When S incorporated on the N sublattice (SN) (next to 3 Hf and 3 Zr) in C3Hf3NZr in Cm (site fraction 1/6) is calculated with r2SCAN, the cell parameter a is 5.712 Å, the lattice parameter b is 3.298 Å, the cell length c is 21.62 Å, the average bond length at the dopant site (6 nearest neighbors) is 2.522 Å and the per-atom volume change ΔV/V0 is 1.946 %.
We ran r2SCAN on a neutral Ca monovacancy (VCa) in intermetallic CaAg2Zn2 in I4/mmm (25-atom supercell) and found that its D(E) averaged from about 0.4 eV below to about 0.4 eV above EF is 0.407 states/eV per atom.
When P incorporated on the S sublattice (P_S) (site 1 of 6) in S3SeVW in P3m1 (site fraction 1/18) is calculated with BEEF-vdW, the D(E) averaged from about 0.4 eV below to about 0.4 eV above EF is 0.317 states/eV per atom, the spin polarisation of the electronic states near the Fermi level is -30.28 %, the cell spin magnetic moment is 5.625 μB and the largest atomic spin magnetic moment is 0.920 μB.
When Ba incorporated on the Cs sublattice (Ba_Cs) in CsVS3 (cesium vanadium sulfide) in P-1 (25% Ba-doped) is calculated with rev-vdW-DF2 (remark: doubtful), the D(E) averaged from about 0.4 eV below to about 0.4 eV above EF is 0.340 states/eV per atom, the spin polarisation of the electronic states near the Fermi level is -3.62 %, the cell spin magnetic moment is 0.976 μB and the largest atomic spin magnetic moment is 0.721 μB.
We ran HSEsol on Ir incorporated on the Pt sublattice (IrPt) (site 4 of 4) in intermetallic Pt9CuSn2 in P4/mmm (site fraction 1/18) and found that its D(E) averaged from about 0.4 eV below to about 0.4 eV above EF is 0.508 states/eV per atom.
We ran AM05 on the (010) surface of Zr2Mo3Si4 (zirconium molybdenum silicide) in P21/c (10.1 Å thick) and found that its D(E) averaged from about 0.2 eV below to about 0.2 eV above EF is 0.598 states/eV per atom.
When Hf2WTiC4 (hafnium tungsten titanium carbide) in R3m is calculated with PET-OMat-S (machine-learned potential), the atomic volume is 11.4 A^3/atom.
When thallium(I) telluride (Tl2Te) in Cmcm is calculated with r2SCAN, the theoretical VBM–CBM gap is 0.00 eV.
We ran MACE-MPA-0 (machine-learned potential) on a neutral native Zn interstitial (Zn_i) in intermetallic SrZn3Ga in I4mm (25-atom simulation cell, with respect to the elemental phases) and found that its formation energy E_f is 1.13 eV.
When the (11-20) surface of HfTiNbN3 (hafnium titanium niobium nitride) in P3m1 (6.2 Å thick) is calculated with r2SCAN, the electron work function is 3.22 eV.
When neutral antisite As on the Sb sublattice (AsSb) in Al5AsP2Sb2 in Imm2 (70-atom supercell) is calculated with HSE06, the average outward breathing displacement of the defect's nearest neighbours is -0.143 Å and the maximum host-atom displacement is 0.149 Å.
We ran MACE-MPA-0 (machine-learned potential) on CaO3 (calcium oxide) in Aea2 and found that its atomic volume is 12.5 A^3/atom.
When AsP5Y6 in C2/m is calculated with r2SCAN, the D(E) averaged from about 0.4 eV below to about 0.4 eV above EF is 0.086 states/eV per atom.
We ran MS0 on Sc incorporated on the Mo sublattice (ScMo) (site 2 of 2) in Zn3Mo2O9 (zinc molybdenum oxide) in P21/m (site fraction 1/4) (remark: doubtful: the moment doesn't fit the electron count, so bands are partly filled on this k-mesh) and found that its cell spin magnetic moment is 1.767 μB and its largest atomic spin magnetic moment is 0.511 μB.
We ran HSE06 on a neutral Ag monovacancy (VAg) in Ca2YAgSe4 (calcium yttrium silver selenide) in P2/m (32-atom supercell) and found that its theoretical gap between the highest occupied and lowest unoccupied levels is 0.000 eV.
When SSb3Se2 in P1 is calculated with HSE06+D3(BJ) (remark: doubtful: it includes the strain energy of another functional's geometry), the mixing energy relative to SbSe and SbS in the Imm2 structure is 4.084 meV per atom.
We ran r2SCAN on intermetallic Hf5TaAg2 in P-4m2 and found that its atomic volume is 19.9 A^3/atom.
We ran r2SCAN on the (11-20) surface of Mg2CdZnO4 (magnesium cadmium zinc oxide) in P3m1 (6.7 Å thick) and found that its conduction band minimum below the vacuum level is 3.75 eV.
We ran r2SCAN on a neutral Y monovacancy (VY) in Cd2O6SbY in R3 (40-atom supercell) and found that its theoretical widest gap in the density of states around EF is 2.109 eV and its theoretical gap between the highest occupied and lowest unoccupied levels is 0.000 eV.
We ran LDA on P substituting for As (4-fold site) in Ca2Cu4GeAs3 in C222 (1 in 9) and found that its D(E) averaged from about 0.4 eV below to about 0.4 eV above EF is 0.286 states/eV per atom.
We ran r2SCAN on Fr2Cs2CuBr3 (francium cesium copper bromide) in Cmmm and found that its ΔHf is -1.41 eV/atom.
We ran PBEsol on Mg substituting for In in InGa2As3 in C2221 (1 in 4) (remark: doubtful: it relaxed to a cell whose proportions differ from the given one's by over 8%) and found that its energy of substitution is 0.09 eV.
When a 2D slab of InGaSe3 (indium gallium selenide) in Cmc21 (2 ML) is calculated with HSEsol, the theoretical VBM–CBM gap is 1.94 eV.
When La8AsTe4S3 in R-3m is calculated with PBEsol, the D(E) averaged from about 0.4 eV below to about 0.4 eV above EF is 0.490 states/eV per atom.